DFT results

Calculations on the etch step (*O)2(*S)SiF + HF(g) → (*O)2SiF2 + *SH (HF breaking the Si-S back bond; S in place of one of the site's O neighbours) on α-cristobalite SiO2(101) surface with 4.9 single silanols/nm² (A_cell = 1.63 nm²) with transition-state theory on r2SCAN+rVV10 (remark: this method missed its lab check on barriers; a higher saddle may lie on the way) yield a log10 of the rate of crossing the barrier in s⁻¹ (from the gas at 1 Torr, per free site, 250 °C) of -5.5, a log10 of the rate of crossing the barrier in s⁻¹ (from the gas at 1 Torr, per free site, 600 °C) of -2.2, a log10 of the rate constant of crossing the barrier in s⁻¹ (from the adsorbed state, 25 °C) of -12.8, a log10 of the rate constant of crossing the barrier in s⁻¹ (from the adsorbed state, 250 °C) of -1.9 and a log10 of the rate constant of crossing the barrier in s⁻¹ (from the adsorbed state, 600 °C) of 3.9.
Calculations on the reaction Si-H* + SiMe3Cl → Si-SiMe3* + HCl (ligand exchange on a hydrogen-ended surface) on Si(100)-(2×1), with one H on each dimer atom (1.18 nm² cell) with transition-state theory on ωB97M-V//r2SCAN+rVV10 with a CCSD(T) cluster correction (remark: not checked against measurements) yield a log10 of the rate of crossing the barrier in s⁻¹ (from the gas at 1 Torr, per free site, 100 °C) of -22.0, a log10 of the rate of crossing the barrier in s⁻¹ (from the gas at 1 Torr, per free site, 200 °C) of -17.1, a log10 of the rate of crossing the barrier in s⁻¹ (from the gas at 1 Torr, per free site, 300 °C) of -13.9, a log10 of the rate of crossing the barrier in s⁻¹ (from the gas at 1 Torr, per free site, 400 °C) of -11.6, a log10 of the rate constant of crossing the barrier in s⁻¹ (from the adsorbed state, 100 °C) of -15.2 and a log10 of the rate constant of crossing the barrier in s⁻¹ (from the adsorbed state, 200 °C) of -9.4.